Calculated properties

With r2SCAN+rVV10, we obtain for polar orthorhombic Hf0.5Zr0.5O2 (space group 29) with cation-site Sr at 3.12% and compensating O vacancies on 1.56% of the O sublattice ((111)-oriented film at -3% biaxial strain, single Zr16Hf15SrO63 special quasirandom structure) a d_polar, anion average, referenced to fluorite sites of 0.299 Å.